First-principles data

r2SCAN + T-matrix and Boltzmann transport gives Al at the Ga position in β-Ga₂O₃ (tetrahedral Ga site, neutral charge state, directionally averaged) (remark: this method missed its lab check) a critical defect density nc for a 10% loss of lattice thermal conductivity (LTC) at 300 K of 2.6e+20 cm^-3.

r2SCAN ΔSCF predicts that a Ga atom (neighbours O at 1.84, 1.84, 1.89, 1.98 and 2.15 Å; nearest metal Zn at 3.03 Å; 2.56 Å from the defect) at interstitial H (charge +1; as a hydroxyl; nearest metals Zn at 2.4 Å, Ga at 2.6 Å, Ga at 2.6 Å, In at 3.1 Å and Zn at 3.2 Å) in low-density non-crystalline InGaZnO₄ (mass density 5.53 g/cm³) (remark: not checked against measurements; a learned potential made the glass; without the cell's charged background, about 0.2 eV higher per unit of positive charge) has a gallium 2p core-level binding energy minus its mean value in the film without defects of -0.07 eV.

optB88-vdW//r2SCAN+rVV10 predicts that isopropoxodimethylaluminium adsorbed on a full inhibitor layer of aniline (bound by aniline + OH* → C6H6N* + H2O; 4.5 per nm²) on a-Al₂O₃ slab with 7.2 surface OH per nm² (1.11 nm² of surface per supercell) (remark: not checked against measurements; one patch of a glass that a learned potential made; the slab has a lower form) has an E_ads of the molecule (negative = bound) of -0.69 eV.

ωB97X-D3(BJ) gives gaseous SiH(NHMe)⁺ (doublet, cation of: hydrido(methylamido)silicon) a zero point energy (ZPE) of 1.710 eV, a harmonic frequency of the softest vibrational mode of 188 cm-1 and a highest harmonic frequency of 3571 cm-1.